Computed values

HSE06 ΔSCF on r²SCAN+rVV10 geometries gives a Cl atom (bonded to Ga of the surface; accepting an H bond from O) of reacted HCl (split into Cl (on Ga) and H (on O)) on clean (010) surface of β-Ga2O3 (coverage 0.73 per nm²) (remark: its lab check passed, but had no case like this; the surface is metastable, as it has a lower form; other products may be lower) a Cl 2p3/2 core-level binding energy (CLBE, from the surface's pre-adsorption vacuum level, aligned to one measured peak) of 204.58 eV.
r²SCAN with HSE06 band edges + a polaron self-interaction correction predicts that the point defect Sr_In in cubic Al3InAs4 (P-43m) (an ordered alloy, in the growth that favours it most, with chemical potentials relative to the elements of -2.57 eV for Sr and -0.67 eV for In) (remark: not checked against measurements) has a formation energy E_f of the defect with charge 0 for a Fermi level at the top of the valence band of 2.85 eV.
rev-vdW-DF2//r²SCAN+rVV10 gives the etch step (*Ge)2(*GeH)Ge(SH) + H2O(g) + H2O(g) → (*Ge)(*GeH)Ge(OH)(SH) + *GeH + H2O(g) (H2O breaking the Ge-Ge back bond, with a second H2O as the proton's relay) on Ge(100)-(2×1):H,SH in which every dimer carries one SH and one H and every SH sits on the same side of the row (at a site where one Ge atom starts bonded to S at 2.26, Ge at 2.45, Ge at 2.46, Ge at 2.50 Å, 1.28 nm² cell) (remark: not checked against measurements; a better way to the gas may need less) an E_des(product) of 0.49 eV.
RPBE//rev-vdW-DF2 gives SiH3SiHSiH3/C54-TiSi2(111) (Si termination, CH3 precoverage 10.3 nm⁻²) (1.36 nm² cell) (remark: the same calculation in rev-vdW-DF2 missed its lab check on clean surfaces; the surface itself rearranges; the layer has a lower arrangement that the search missed; may include a further rebuilding of the surface; it binds differently on the clean surface) a change in adsorbate binding energy from the clean surface (positive = weakened, negative = strengthened) of 1.56 eV.
PBEsol gives the band of the symmetric Sn-N stretch of N bonded to two C and Sn (mixed with the skeletal bend at N bonded to two C and Sn; one mode per cell) at the reacting site after the step O-SiMe3* + Sn(NMe2)4 → O-Sn(NMe2)3* + SiMe3(NMe2) (earlier: SiMe3(NMe2) binds at O-H and loses NMe2 as HNMe2) on α-cristobalite SiO2(101) with 4.9 single silanols per nm² (1.6 nm² cell) (remark: not checked against measurements; the product may have lower forms) an absolute IR intensity A per cell (E-field perpendicular to the surface) of 1.6 km/mol.
rev-vdW-DF2 gives inward migration of atomic fluorine at the (111) surface of iridium (the most weakly bound atom of an adsorbed layer of 10.3 F atoms/nm² (6 per cell), with the others left on the surface, from its most stable site on the surface to that 2.15 to 4.3 Å deep) (remark: not checked against measurements; the saddle leads to a state with a displaced host atom) an overall electronic energy barrier (w/o ZPVE) of 6.20 eV.
transition-state theory on RPBE with r²SCAN+rVV10's prefactor predicts that a single Zr adatom on the Mg(0001) surface (remark: the same calculation in r2SCAN+rVV10 missed its lab check on barriers) has a surface-diffusion hop rate per path, lowest-barrier direction, 25 °C of 4.2e+10 s⁻¹.
r²SCAN+rVV10 predicts that the reaction Pd(Me2amd)* + Cl* + H(Me2amd)(g) → Pd(Me2amd)2* + HCl(g) (Me2amd = N,N'-dimethylacetamidinate) at a top Pd atom (originally bonded to 4 Cl) on α-PdCl2(110) (1.55 nm² cell) (remark: not checked against measurements) has a ΔE_rxn for the ligand-uptake step of 0.16 eV.
r²SCAN+rVV10 predicts that the band of the Al-O stretch of O bonded to two Al and Hf (mixed with the Al-O stretch of O bonded to three Al and Hf; one mode per cell) at the reacting site before the step HfCl3* → HfCl2* + Cl* (earlier: HfCl4 dissociates at its bond to Cl) on clean α-Al2O3(0001) surface (1.4 nm² cell) (remark: not checked against measurements; other bonds also changed, which the equation doesn't show; less sure, as it couples to atoms that were held) has an absolute IR intensity A per cell (E-field perpendicular to the surface) of 60 km/mol.
rev-vdW-DF2 predicts that the reaction Ta(CH2)* → Ta* + CH2* on N-terminated ε-TaN(10-11) has a d_TS(Ta-C), breaking bond of 3.28 angstrom, a magnitude of the imaginary vibrational wavenumber at the saddle point, slab kept rigid of 57 cm⁻¹, a net Bader charge on the adsorbate in the activated complex of 0.12 e and a change in forward activation energy on including zero-point energy of 0.01 eV.
r2SCAN gives one F atom replacing one O atom in a-InGaZnO4 at a reduced density of 4.75 g/cm³ (at an O site originally bonded to Ga at 1.88 Å, Zn at 2.01 Å, In at 2.26 Å, In at 2.45 Å) (remark: a learned potential made the glass; not checked against measurements; one site in one model; one of its charges may have a lower form; includes a lasting rearrangement of the glass) an E_CBM - E(+1/-1) of -0.40 eV.
r²SCAN+rVV10 predicts that one Si atom on unsupported monolayer graphene containing a six-atom ring vacancy with substitutional O at its 6 edge sites (at the transition state for passing through) (remark: bonds of the sheet break open) has a total spin moment M_s of 2 Bohr magnetons.
r2SCAN gives the (Vac_P + Si_In) complex in indium monophosphide (charge 0, Cs symmetry, local vibrational mode: the 2nd highest of 6) an isotopic shift Δν in the harmonic approximation (³⁰Si relative to ²⁸Si at the Si atom of the defect) of -4.4 cm⁻¹.
HSE06 predicts that an O vacancy near the interface of amorphous SiO2 on β-Ga2O3(-201) (1.2 Å into the β-Ga2O3 from interface 2, at a site bonded to 3 Ga + 1 Si) (remark: one site in one model) has a total spin moment in charge state +2 of 0.00 Bohr magnetons and a d(Ga–Ga), shortest across the vacancy in the +2 charge state of 3.29 angstrom.
r²SCAN+rVV10 predicts that a single W adatom on the Mo(110) surface whose outermost layer is one-quarter Ru (remark: the added element's arrangement is assumed) has a nearest-neighbor Ru distance at the lowest-energy site of 2.35 angstrom, a height h at the preferred adsorption site, above the top atom of the clean surface of 1.56 angstrom, a QTAIM (Bader) charge at the minimum-energy site of -0.02 e and an adatom local spin magnetic moment, magnitude, by Hirshfeld analysis at the energetically most favorable site of 0.00 Bohr magnetons.
PBEsol on HSE06 geometries predicts that an O vacancy with added N (charge -1; 5.3 Å into the amorphous Al2O3 from the interface; nearest its centre are N at 0.0 Å, Al at 1.8 Å and Al at 1.8 Å) in a stack of amorphous Al2O3 on amorphous InGaZn4O7 (remark: atoms' shifts narrowly missed their lab check; one small model of the interface) has a defect-induced initial-state O 1s CLS of a single atom at 3.1 Å from the centre of the defect of -0.44 eV, a defect-induced initial-state O 1s CLS of a single atom at 3.2 Å from the centre of the defect of -0.31 eV and a defect-induced initial-state O 1s CLS of a single atom at 3.3 Å from the centre of the defect of -0.47 eV.